Compound  Symmetry  Case  Theory  Remark  Result
Ca₂TiSnSi₂O₁₀  No. 2  electrons  HSE06 + SOC  -  S (900 K, doping 1e+18 cm⁻³) -792 uV/K; S (900 K, doping 1e+19 cm⁻³) -594 uV/K; S (900 K, doping 1e+20 cm⁻³) -395 uV/K; S (900 K, doping 1e+21 cm⁻³) -191 uV/K
RbSn₂Br₅  No. 140  electrons  r2SCAN + SOC  -  S (900 K, doping 1e+18 cm⁻³) -606 uV/K; S (900 K, doping 1e+19 cm⁻³) -408 uV/K; S (900 K, doping 1e+20 cm⁻³) -217 uV/K; S (900 K, doping 1e+21 cm⁻³) -96 uV/K
Ca₂ZnO₃  No. 36  electrons  HSE06 + SOC  -  S (900 K, doping 1e+18 cm⁻³) -525 uV/K; S (900 K, doping 1e+19 cm⁻³) -328 uV/K; S (900 K, doping 1e+20 cm⁻³) -148 uV/K
κ-Ga2O3  Pna21  electrons  r2SCAN + SOC  -  S (900 K, doping 1e+18 cm⁻³) -464 uV/K; S (900 K, doping 1e+19 cm⁻³) -270 uV/K; S (900 K, doping 1e+20 cm⁻³) -105 uV/K
Al₂GeTe  No. 122  holes  HSE06 + SOC  -  S (900 K, doping 1e+18 cm⁻³) 654 uV/K; S (900 K, doping 1e+19 cm⁻³) 457 uV/K; S (900 K, doping 1e+20 cm⁻³) 270 uV/K; S (900 K, doping 1e+21 cm⁻³) 117 uV/K
La₂AuAs₂O  No. 12  electrons  HSE06 + SOC  -  S (900 K, doping 1e+18 cm⁻³) -22 uV/K; S (900 K, doping 1e+19 cm⁻³) -104 uV/K; S (900 K, doping 1e+20 cm⁻³) -224 uV/K; S (900 K, doping 1e+21 cm⁻³) -86 uV/K
lithium peroxide  No. 187  electrons  HSE06 + SOC  -  S (900 K, doping 1e+18 cm⁻³) -710 uV/K; S (900 K, doping 1e+19 cm⁻³) -512 uV/K; S (900 K, doping 1e+20 cm⁻³) -318 uV/K; S (900 K, doping 1e+21 cm⁻³) -151 uV/K
silver indium telluride  No. 33  electrons  r2SCAN + SOC  The undoped crystal's own electrons and holes change the coefficient by 10 μV/K or more up to 10¹⁸ per cm³ at 900 K, and the second set's often at heavier doping and lower temperature too. Those values hang on the gap, and on giving electrons and holes the same relaxation time. r2SCAN usually makes a gap too narrow. HSE06 gives these bands a gap of 0.85 eV  S (900 K, doping 1e+18 cm⁻³) -257 uV/K; S (900 K, doping 1e+19 cm⁻³) -154 uV/K; S (900 K, doping 1e+20 cm⁻³) -78 uV/K
tantalum pentoxide  No. 12  electrons  HSE06 + SOC  -  S (900 K, doping 1e+18 cm⁻³) -653 uV/K; S (900 K, doping 1e+19 cm⁻³) -456 uV/K; S (900 K, doping 1e+20 cm⁻³) -270 uV/K; S (900 K, doping 1e+21 cm⁻³) -126 uV/K
BaAgP  No. 194  holes  r2SCAN + SOC  The undoped crystal's own electrons and holes change the coefficient by 10 μV/K or more up to 10¹⁸ per cm³ at 600 K and up to 10¹⁹ at 900 K, and the second set's often at heavier doping and lower temperature too. Those values hang on the gap, and on giving electrons and holes the same relaxation time. r2SCAN usually makes a gap too narrow. HSE06 gives these bands a gap of 0.74 eV  S (900 K, doping 1e+18 cm⁻³) 130 uV/K; S (900 K, doping 1e+19 cm⁻³) 228 uV/K; S (900 K, doping 1e+20 cm⁻³) 162 uV/K
Zn₂Sn₂AsP₃  No. 5  electrons  r2SCAN + SOC  -  S (900 K, doping 1e+18 cm⁻³) -479 uV/K; S (900 K, doping 1e+19 cm⁻³) -316 uV/K; S (900 K, doping 1e+20 cm⁻³) -219 uV/K
ordered Ga₀.₂₅Al₀.₇₅Sb  No. 215  electrons  r2SCAN + SOC  The undoped crystal's own electrons and holes change the coefficient by 10 μV/K or more up to 10¹⁸ per cm³ at 900 K, and the second set's often at heavier doping and lower temperature too. Those values hang on the gap, and on giving electrons and holes the same relaxation time. r2SCAN usually makes a gap too narrow. HSE06 gives these bands a gap of 0.90 eV  S (900 K, doping 1e+18 cm⁻³) -310 uV/K; S (900 K, doping 1e+19 cm⁻³) -238 uV/K; S (900 K, doping 1e+20 cm⁻³) -128 uV/K
Zr₂FePdBi₂  No. 122  electrons  HSE06 + SOC  -  S (900 K, doping 1e+18 cm⁻³) -422 uV/K; S (900 K, doping 1e+19 cm⁻³) -497 uV/K; S (900 K, doping 1e+20 cm⁻³) -310 uV/K; S (900 K, doping 1e+21 cm⁻³) -149 uV/K
BaLaCuTeSe₂  No. 63  electrons  r2SCAN + SOC  -  S (900 K, doping 1e+18 cm⁻³) -590 uV/K; S (900 K, doping 1e+19 cm⁻³) -396 uV/K; S (900 K, doping 1e+20 cm⁻³) -206 uV/K; S (900 K, doping 1e+21 cm⁻³) -61 uV/K
cesium uranyl bromide  No. 14  electrons  r2SCAN + SOC  The undoped crystal's own electrons and holes change the coefficient by 10 μV/K or more up to 10¹⁸ per cm³ at 900 K, and the second set's often at heavier doping and lower temperature too. Those values hang on the gap, and on giving electrons and holes the same relaxation time. r2SCAN usually makes a gap too narrow. HSE06 gives these bands a gap of 3.11 eV; The electrons are so heavy that they may hop rather than move in bands, which the calculation assumes  S (900 K, doping 1e+18 cm⁻³) -793 uV/K; S (900 K, doping 1e+19 cm⁻³) -605 uV/K; S (900 K, doping 1e+20 cm⁻³) -406 uV/K; S (900 K, doping 1e+21 cm⁻³) -204 uV/K
rubidium disilicate  No. 15  electrons  HSE06 + SOC  -  S (900 K, doping 1e+18 cm⁻³) -545 uV/K; S (900 K, doping 1e+19 cm⁻³) -348 uV/K; S (900 K, doping 1e+20 cm⁻³) -162 uV/K
C₁₄H₂₆CdN₂O₁₂  No. 2  electrons  HSE06 + SOC  The electrons are so heavy that they may hop rather than move in bands, which the calculation assumes  S (900 K, doping 1e+18 cm⁻³) -726 uV/K; S (900 K, doping 1e+19 cm⁻³) -527 uV/K; S (900 K, doping 1e+20 cm⁻³) -327 uV/K; S (900 K, doping 1e+21 cm⁻³) -110 uV/K
Sr₂ScGaS₅  No. 36  electrons  r2SCAN + SOC  -  S (900 K, doping 1e+18 cm⁻³) -635 uV/K; S (900 K, doping 1e+19 cm⁻³) -437 uV/K; S (900 K, doping 1e+20 cm⁻³) -245 uV/K; S (900 K, doping 1e+21 cm⁻³) -84 uV/K
AgScS₂  No. 164  holes  r2SCAN + SOC  The undoped crystal's own electrons and holes change the coefficient by 10 μV/K or more up to 10¹⁸ per cm³ at 900 K, and the second set's often at heavier doping and lower temperature too. Those values hang on the gap, and on giving electrons and holes the same relaxation time. r2SCAN usually makes a gap too narrow. HSE06 gives these bands a gap of 1.91 eV  S (900 K, doping 1e+18 cm⁻³) 766 uV/K; S (900 K, doping 1e+19 cm⁻³) 579 uV/K; S (900 K, doping 1e+20 cm⁻³) 383 uV/K; S (900 K, doping 1e+21 cm⁻³) 195 uV/K
SmRh3C  Pm-3m  holes  r2SCAN + SOC  The undoped crystal's own electrons and holes change the coefficient by 10 μV/K or more up to 10²⁰ per cm³ at 300 K, up to 10²¹ at 600 K and up to 10²¹ at 900 K, and the second set's often at heavier doping and lower temperature too. Those values, of which some even have their sign reversed, hang on the overlap, and on giving electrons and holes the same relaxation time. r2SCAN can close a real gap. In the DFT code and without spin-orbit coupling, HSE06 gives these bands no gap  S (900 K, doping 1e+18 cm⁻³) -12 uV/K; S (900 K, doping 1e+19 cm⁻³) -12 uV/K; S (900 K, doping 1e+20 cm⁻³) -11 uV/K; S (900 K, doping 1e+21 cm⁻³) 8 uV/K
2H-molybdenum diselenide  -  electrons  HSE06 + SOC  -  S (900 K, doping 1e+18 cm⁻³) -746 uV/K; S (900 K, doping 1e+19 cm⁻³) -549 uV/K; S (900 K, doping 1e+20 cm⁻³) -353 uV/K; S (900 K, doping 1e+21 cm⁻³) -170 uV/K
orthorhombic tin monosulfide  No. 62  electrons  r2SCAN + SOC  The undoped crystal's own electrons and holes change the coefficient by 10 μV/K or more up to 10¹⁸ per cm³ at 900 K, and the second set's often at heavier doping and lower temperature too. Those values hang on the gap, and on giving electrons and holes the same relaxation time. r2SCAN usually makes a gap too narrow. HSE06 gives these bands a gap of 1.17 eV  S (900 K, doping 1e+18 cm⁻³) -569 uV/K; S (900 K, doping 1e+19 cm⁻³) -398 uV/K; S (900 K, doping 1e+20 cm⁻³) -228 uV/K; S (900 K, doping 1e+21 cm⁻³) -110 uV/K
YRh3Si2  P6/mmm  electrons  r2SCAN + SOC  The undoped crystal's own electrons and holes change the coefficient by 10 μV/K or more up to 10²¹ per cm³ at 300 K, up to 10²¹ at 600 K and up to 10²¹ at 900 K, and the second set's often at heavier doping and lower temperature too. Those values hang on the overlap, and on giving electrons and holes the same relaxation time. HSE06 gives these bands no gap  S (900 K, doping 1e+18 cm⁻³) -7 uV/K; S (900 K, doping 1e+19 cm⁻³) -7 uV/K; S (900 K, doping 1e+20 cm⁻³) -7 uV/K; S (900 K, doping 1e+21 cm⁻³) -9 uV/K
CsAg(NO₃)₂  No. 12  holes  HSE06 + SOC  The holes are so heavy that they may hop rather than move in bands, which the calculation assumes  S (900 K, doping 1e+18 cm⁻³) 852 uV/K; S (900 K, doping 1e+19 cm⁻³) 654 uV/K; S (900 K, doping 1e+20 cm⁻³) 455 uV/K; S (900 K, doping 1e+21 cm⁻³) 255 uV/K